{"compound": "tetragonal TaVCu₆Zn₄", "space_group": "I4/mmm", "system": "pressure: 20 GPa", "method": "AM05", "calculated band gap [eV]": 0.00}
{"compound": "orthorhombic W₃S₈O", "space_group": "Cmmm", "method": "HSE12s+SOC", "calculated band gap [eV]": 0.00}
{"compound": "tetragonal ordered Cd₀.₈Zn₀.₂Te", "space_group": "I-4m2", "method": "HSE06", "calculated band gap [eV]": 1.60, "observed": "Cd0.8Zn0.2Te (alloy, F-43m): optical gap = 1.57 eV (300 K, transmission cut-on energy, optical transmission)"}
{"compound": "tetragonal Y₂ScCu", "space_group": "P4mm", "method": "LDA", "calculated band gap [eV]": 0.00}
{"compound": "tetragonal Ba₄AsBiO", "space_group": "I4mm", "method": "HSE06", "calculated band gap [eV]": 1.14}
{"compound": "8H-ZnS", "space_group": "P6₃mc", "system": "pressure: 6 GPa", "method": "optB86b-vdW", "calculated band gap [eV]": 2.40, "observed": "ZnS (8H, P63mc) at ambient pressure: band gap = 3.83 eV"}
{"compound": "SrPd2Au", "space_group": "R-3m", "method": "r²SCAN", "calculated band gap [eV]": 0.00}
{"compound": "LaFBr2", "space_group": "P63/mmc", "method": "HSE06+D3", "calculated band gap [eV]": 5.09}
{"compound": "monoclinic InGeS₃", "space_group": "C2/m", "system": "under biaxial strain of -3% in the (001) plane, other dimensions fixed", "method": "HISS", "calculated band gap [eV]": 2.10}
{"compound": "tetragonal AlSb", "space_group": "P4₂/mnm", "system": "uniaxially strained by -1% along [110]", "method": "LC-ωPBE", "calculated band gap [eV]": 5.33, "observed": "unstrained AlSb (phase not stated): band gap = 1.6 eV (indirect, approximate absorption edge, optical absorption)"}
{"compound": "Mg3Cd2O5", "space_group": "R-3m", "system": "on the lattice of Mg3Zn2O5", "method": "PBEsol", "calculated band gap [eV]": 2.31}
{"compound": "tetragonal Ca₂La₄Sn₂CN", "space_group": "I4/mmm", "method": "SCAN+rVV10", "calculated band gap [eV]": 0.00}
{"compound": "NaScPb2O6", "space_group": "R3", "system": "+1% biaxial strain in the (10-10) plane", "method": "HSE06", "calculated band gap [eV]": 1.92}
{"compound": "hexagonal SrCu₃Ag₂", "space_group": "P6/mmm", "method": "MS2", "calculated band gap [eV]": 0.00}
{"compound": "trigonal K₆O₂S", "space_group": "P-31m", "method": "HSE06", "calculated band gap [eV]": 1.96}
{"compound": "tetragonal Na₂InAlSe₄", "space_group": "I-4", "method": "HSE06", "calculated band gap [eV]": 2.98}
{"compound": "trigonal Cs₂ScLuS₄", "space_group": "P-3m1", "method": "HSE06", "calculated band gap [eV]": 2.83}
{"compound": "MgCu5", "space_group": "Cmmm", "system": "on the lattice of MgNi5", "method": "HSE06", "calculated band gap [eV]": 0.00}
{"compound": "orthorhombic RuW₂C₂N", "space_group": "Amm2", "method": "HISS", "calculated band gap [eV]": 0.00}
{"compound": "monoclinic Sr₆S₅Te", "space_group": "C2/m", "method": "PBEsol", "calculated band gap [eV]": 2.01}
{"compound": "monoclinic AgInSSe", "space_group": "Cc", "method": "HSE06", "calculated band gap [eV]": 1.23}
{"compound": "rhombohedral CuNiSn₄", "space_group": "R-3m", "method": "HSE06", "calculated band gap [eV]": 0.00}
{"compound": "orthorhombic VWCu₂", "space_group": "Cmmm", "system": "using the VWIr₂ cell parameters", "method": "HSE06", "calculated band gap [eV]": 0.00}
{"compound": "cubic Cs₂SrMnBr₆", "space_group": "Fm-3m", "method": "HSEsol", "calculated band gap [eV]": 4.74}